compound; symmetry; functional; strongest Raman line above 50 cm⁻¹ [cm⁻¹]; highest vibration at Γ, without the longitudinal shift [cm⁻¹]
Co2TiIn; Fm-3m; r2SCAN; 208; 246